Computed values

tetragonal Pt<sub>2</sub>GeSi (P4/mmm, no. 123), at the lattice parameters of Ru<sub>2</sub>GeSi by SevenNet-l3i5 (machine-learned potential) => frequency of the lowest Γ-point optical mode (negative values denote imaginary frequencies) -77.81 cm⁻¹
orthorhombic W<sub>2</sub>PtNi (Pmmm, no. 47), (001)-plane biaxial strain: +1.5% by GGA-PBE => frequency of the lowest Γ-point optical mode (negative values denote imaginary frequencies) 70.33 cm⁻¹
tetragonal Pt<sub>8</sub>In<sub>2</sub>Te (P4/mmm, no. 123) by MACE-MPA-0 (machine-learned potential) => frequency of the lowest Γ-point optical mode (negative values denote imaginary frequencies) 43.10 cm⁻¹
LaAu (Cmcm), -0.5% biaxial strain in the (001) plane by GGA-PBEsol => frequency of the lowest Γ-point optical mode (negative values denote imaginary frequencies) 61.02 cm⁻¹
hcp Cd (P6<sub>3</sub>/mmc, no. 194) by CHGNet 0.3.0 (machine-learned potential) => frequency of the lowest Γ-point optical mode (negative values denote imaginary frequencies) 19.99 cm⁻¹
tetragonal YNi<sub>2</sub>Si<sub>2</sub> (I4/mmm, no. 139), at the lattice parameters of YPd<sub>2</sub>Si<sub>2</sub> by GGA-PBEsol => frequency of the lowest Γ-point optical mode (negative values denote imaginary frequencies) 107.4 cm⁻¹
Li6NBr3 (Fm-3m), at 4 GPa by GGA-PBEsol => frequency of the lowest Γ-point optical mode (negative values denote imaginary frequencies) -194.8 cm⁻¹
orthorhombic TiSi (Cmmm, no. 65) by r²SCAN => frequency of the lowest Γ-point optical mode (negative values denote imaginary frequencies) 147.6 cm⁻¹
Ga2TeSe, sheet, +3% biaxial strain in its plane by revPBE => frequency of the lowest Γ-point optical mode (negative values denote imaginary frequencies) 43.79 cm⁻¹
monoclinic ZrPtSe<sub>4</sub> (P2/c, no. 13), (100)-plane biaxial strain: -1% by PBE+D3(BJ) => frequency of the lowest Γ-point optical mode (negative values denote imaginary frequencies) -64.08 cm⁻¹
orthorhombic Ge<sub>2</sub>SnSiO<sub>8</sub> (Immm, no. 71) by rigid-ion Morse (force field) => frequency of the lowest Γ-point optical mode (negative values denote imaginary frequencies) -165.3 cm⁻¹
tetragonal V<sub>2</sub>SiC (P4/mmm, no. 123) by GGA-PBE => frequency of the lowest Γ-point optical mode (negative values denote imaginary frequencies) -110.4 cm⁻¹